Simulation summary

According to DFT (r2SCAN), SnHg4Se2Te3 [R3m, #160] has a D(E) averaged from about 0.2 eV below to about 0.2 eV above EF of 0.291 states/eV per atom.

At the DFT (PBEsol) level, LiSiNO [Pmmn, #59] shows a shear modulus (VRH average) of 149.9 GPa, a VRH Young's modulus of 348.2 GPa, a Poisson's ratio from the Hill-averaged bulk and shear moduli of 0.162, a polycrystalline longitudinal elastic wave velocity vl of 10.19 km/s and a S-wave velocity of the polycrystalline material of 6.474 km/s.